compound; symmetry; case; method; remark; calculated widest gap near the Fermi level [eV]; calculated gap between filled and empty levels [eV]; lab value
Ge; -; -; HISS; -; 1.353; 1.353; -
Ca3GeS4; Pmm2; -; GW (G₀W₀@r²SCAN); -; 1.745; 1.745; -
ordered In1.5Al0.5Se3; Cm; -; HSE06+D3(BJ); -; 1.044; 1.044; -
ordered Mg0.2Cd0.4Hg0.4S; Imm2; neutral native S interstitial (S_i), 30-atom cell; vdW-DF-cx; -; 0.624; 0.624; -
Li2AlBS4; I-4; Be incorporated on the B sublattice (Be_B), 1 in 8; DFT-PBEsol; doubtful: the moment doesn't fit the electron count, so bands are partly filled on this k-mesh; 2.850; 0.000; -
PbCdSnS3; P3m1; neutral Cd on the Sn site (Cd_Sn), 24-atom cell; DFT-r2SCAN; -; 0.473; 0.473; -
Ga6PAs4Sb; Pmm2; neutral Ga vacancy defect (Vac_Ga) (site 4 of 6), 24-atom cell; DFT-HSE06; -; 0.739; 0.000; -
Mg2CdSe3; Cc; -; PBE0-1/3; -; 4.106; 4.106; -
ordered LiCl0.75Br0.25; Pm-3m; -; DFT-PBEsol; -; 5.942; 5.942; -
Ba3ZnO4; R-3c; -; DFT-HSE06; -; 3.506; 3.506; -
ordered PbSe0.75Te0.25; I4/mmm; -; DFT-r2SCAN; -; 0.488; 0.488; -
CdHg3Zn2Te6; Pm; Se incorporated on the Te sublattice (Se_Te) (site 3 of 6), 1 in 12; DFT-HSE06; -; 0.635; 0.635; -
ordered Mg0.5Zn1.5SnO4; C2/m; -; PBEsol+U; -; 1.634; 1.634; -
chalcopyrite CuGaSe2; -; B substituting for Cu, 1 in 8; DFT-HSE06; -; 0.816; 0.000; undoped CuGaSe2 (chalcopyrite, I-42d): band gap 1.68 eV (300 K)
Na2MnSnSe4; I-4; -; SCAN+rVV10; -; 1.581; 1.581; -
ordered LiIn0.5Ga0.5S2; I-4; Sn incorporated on the In sublattice (Sn_In), 1 in 4; DFT-r2SCAN; -; 1.686; 0.000; -